Relaxed structures from a DFT study of the etch step (*Ge)(*Si)(*SiH)Ge(OH) + H2O(g) + H2O(g) → (*Ge)(*Si)Ge(OH)2 + *SiH2 + H2O(g) (H2O breaking the Ge-Si dimer bond, with a second H2O as the proton's relay) on Si0.5Ge0.5(100)-(2×1), with one H on each dimer atom

They can include metastable forms, forms that only their symmetry keeps from distorting, and reference structures, such as a clean host or a free molecule. Many lattices were held, and may come from another functional. Learned potentials proposed many of the starting structures, and made any amorphous part.

A slab (28 Ge, 26 H, 2 O and 28 Si atoms), relaxed in r2SCAN+rVV10 with the first 32 atoms held:
84
Lattice="11.0667 0 0 0 11.0667 0 0 0 27.5" pbc="T T F"
H 3.598 0.842 6.015
H 9.121 0.841 6.006
H 4.704 1.916 6.021
H 10.257 1.954 6.036
H 0.807 3.582 6.037
H 6.372 3.599 6.017
H 1.93 4.685 6.029
H 7.483 4.721 6.046
H 9.133 6.326 6.044
H 3.584 6.371 6
H 4.724 7.488 6.036
H 10.237 7.505 6.044
H 0.831 9.102 6.049
H 6.342 9.119 6.042
H 1.928 10.234 6.017
H 7.467 10.225 6.018
Ge 2.767 0 6.959
Ge 8.3 0 6.959
Si 0 2.767 6.959
Ge 5.533 2.767 6.959
Ge 2.767 5.533 6.959
Si 8.3 5.533 6.959
Si 0 8.3 6.959
Si 5.533 8.3 6.959
Si 1.383 1.383 8.343
Ge 6.917 1.383 8.343
Si 4.15 4.15 8.343
Ge 9.683 4.15 8.343
Si 1.383 6.917 8.343
Si 6.917 6.917 8.343
Ge 4.15 9.683 8.343
Ge 9.683 9.683 8.343
Si 2.729 2.793 9.672
Si 0.049 5.529 9.707
Ge 5.532 5.534 9.727
Ge 2.757 8.276 9.749
Si 8.275 8.291 9.686
Si 5.531 11.052 9.721
Ge 11.06 0.049 9.766
Ge 8.33 2.744 9.792
Ge 4.092 1.369 11.032
Ge 9.686 6.921 11.034
Si 1.374 4.129 11.098
Si 6.933 4.166 11.073
Si 1.396 9.703 11.061
Ge 6.905 9.654 11.128
Si 9.712 1.403 11.237
Ge 4.161 6.916 11.238
Ge 5.529 2.776 12.384
Si 8.28 5.548 12.375
Ge 0.023 8.366 12.434
Si 2.725 11.022 12.42
Si 0.051 2.795 12.548
Ge 2.724 5.456 12.61
Si 5.576 8.303 12.627
Ge 8.303 11.043 12.602
Si 1.431 1.332 13.829
Si 4.149 9.78 13.829
Ge 6.831 1.426 13.934
Ge 9.639 4.23 13.852
Si 6.987 6.826 13.87
Ge 1.282 6.929 13.946
Si 9.725 9.63 13.924
Ge 4.232 4.077 13.98
Si 10.945 0.149 15.146
Si 5.003 0.458 15.139
Ge 7.781 3.314 15.147
Si 6.075 5.07 15.15
Ge 8.788 7.781 15.15
Ge 3.254 2.176 15.171
Si 10.509 6.036 15.168
Ge 2.902 8.255 15.201
H 9.972 1.145 15.682
O 4.144 7.081 15.772
H 0.527 10.644 16.363
H 5.354 0.03 16.523
H 2.823 2.507 16.618
H 8.206 2.955 16.591
H 5.86 5.364 16.592
H 10.85 5.635 16.563
H 8.36 8.156 16.586
H 4.113 7.05 16.737
O 2.4 8.833 16.818
H 1.678 9.474 16.791

A slab (28 Ge, 26 H, 2 O and 28 Si atoms), relaxed in r2SCAN+rVV10 with the first 32 atoms held:
84
Lattice="11.0667 0 0 0 11.0667 0 0 0 27.5" pbc="T T F"
H 3.598 0.842 6.015
H 9.121 0.841 6.005
H 4.704 1.916 6.021
H 10.257 1.954 6.036
H 0.807 3.582 6.037
H 6.372 3.599 6.017
H 1.93 4.685 6.029
H 7.483 4.721 6.046
H 9.133 6.326 6.044
H 3.584 6.371 6
H 4.724 7.489 6.036
H 10.237 7.505 6.044
H 0.831 9.102 6.049
H 6.342 9.119 6.042
H 1.928 10.234 6.017
H 7.467 10.225 6.018
Ge 2.767 0 6.959
Ge 8.3 0 6.959
Si 0 2.767 6.959
Ge 5.533 2.767 6.959
Ge 2.767 5.533 6.959
Si 8.3 5.533 6.959
Si 0 8.3 6.959
Si 5.533 8.3 6.959
Si 1.383 1.383 8.343
Ge 6.917 1.383 8.343
Si 4.15 4.15 8.343
Ge 9.683 4.15 8.343
Si 1.383 6.917 8.343
Si 6.917 6.917 8.343
Ge 4.15 9.683 8.343
Ge 9.683 9.683 8.343
Si 2.729 2.793 9.669
Si 0.047 5.532 9.706
Ge 5.533 5.534 9.727
Ge 2.757 8.276 9.747
Si 8.276 8.291 9.684
Si 5.531 11.052 9.72
Ge 11.06 0.05 9.766
Ge 8.331 2.742 9.791
Ge 4.089 1.368 11.03
Ge 9.687 6.926 11.037
Si 1.37 4.124 11.091
Si 6.936 4.167 11.071
Si 1.395 9.701 11.06
Ge 6.908 9.656 11.126
Si 9.712 1.402 11.239
Ge 4.163 6.917 11.236
Ge 5.53 2.774 12.377
Si 8.281 5.55 12.374
Ge 0.019 8.374 12.44
Si 2.718 11.026 12.419
Si 0.053 2.793 12.547
Ge 2.723 5.45 12.592
Si 5.582 8.303 12.622
Ge 8.311 11.034 12.605
Si 1.418 1.325 13.836
Ge 9.64 4.232 13.85
Si 4.155 9.785 13.815
Ge 6.835 1.427 13.927
Si 6.994 6.833 13.869
Ge 1.282 6.914 13.929
Si 9.739 9.642 13.944
Ge 4.231 4.078 13.968
Si 5 0.466 15.128
Ge 7.78 3.315 15.144
Si 6.076 5.071 15.136
Ge 2.886 8.266 15.15
Si 10.918 0.187 15.179
Ge 3.247 2.179 15.158
Si 10.51 6.038 15.165
Ge 8.793 7.787 15.152
H 9.904 1.222 15.541
O 4.2 7.215 15.82
H 0.44 10.75 16.44
H 5.338 0.031 16.516
H 2.832 2.509 16.611
H 8.195 2.961 16.591
H 5.833 5.366 16.573
H 10.858 5.631 16.557
H 3.881 6.744 16.6
H 8.36 8.144 16.591
O 2.069 8.896 16.62
H 2.659 9.461 17.132
